First-principles data

At the rev-vdW-DF2 level, Ni(CH3CH(CH3)NCHCHNC(CH3)CH3)(iPr-dad) adsorbed on Ni/Si-terminated NiSi(111) (iPr-dad: 1,4-diisopropyl-1,4-diazabutadiene) shows a smallest bond length between Ni of the adsorbate and Si of the surface of 2.21 Å, a shortest bond between an Ni atom of the adsorbate and an Ni atom of the surface of 2.74 Å, a smallest bond length between N of the adsorbate and Ni of the surface of 2.06 Å, a smallest bond length between N of the adsorbate and Si of the surface of 1.76 Å, a longest C–C bond in the adsorbed species of 1.53 Å and a r_max(C–N), adsorbate-internal bonds of 1.50 Å.